DFT results

1. monoclinic AlC2O3 (C2/m): r²SCAN+rVV10 static dielectric constant 5.4
2. tetragonal NaReO4 (I-42m): r²SCAN static dielectric constant 5.4
3. LiBeF3 (R-3): r²SCAN+rVV10 static dielectric constant 3.7
4. Ge7SiAs8Se8 (Fdd2): r²SCAN+rVV10 static dielectric constant 10.7
5. monoclinic Cs6W2MoO12 (C2/m): r²SCAN static dielectric constant 6.5
6. orthorhombic SnICl (Pmn21): r²SCAN+rVV10 static dielectric constant 36.1
7. rhombohedral NaTlMg2F6 (R3): r²SCAN static dielectric constant 13.3
8. SrBiO3 (R3): r²SCAN static dielectric constant 27.7
9. orthorhombic Mg2Os(CN)6 (Immm): r²SCAN+rVV10 static dielectric constant 3.6
10. tetragonal Lu8Os3O12F24 (P-4m2): r²SCAN static dielectric constant 6.0
11. tetragonal SrC4O4 (P4/m): r²SCAN+rVV10 static dielectric constant 7.8
12. LiLuZnF6 (P312): r²SCAN static dielectric constant 8.5
13. NaBiS2 (C2/c): r²SCAN static dielectric constant 38.1
14. tetragonal CaYAlO4 (I4mm): r²SCAN static dielectric constant 23.7 [measured: CaYAlO4 (tetragonal, K2NiF4 type, I4/mmm): static permittivity = 21.44 (one of two listed values)]
15. Li2MgF4 (Fd-3m): r²SCAN static dielectric constant 7.2
16. monoclinic Ta2B2O7(C2O4) (Cm): r²SCAN+rVV10 static dielectric constant 8.5